wurtzite AlN (space group P63mc), Si on Al's site next to a vacancy of N, charge +1, spin 1/2, about Cs symmetry, nucleus: N with 1 Si at 1.79 Å and 3 Al at 1.92 to 1.95 Å, 1.79 Å from the atom with the most spin, mean of 2 alike by DD-PBE0 on HSE06 geometries -> isotropic ¹⁴N hyperfine coupling a 13.8 MHz, axial ¹⁴N hyperfine coupling b (A∥ = a + 2b) 2.12 MHz, quadrupole coupling eQVzz/h of ¹⁴N 1.04 MHz, net spin on the atom (in its Voronoi cell) 0.041 electrons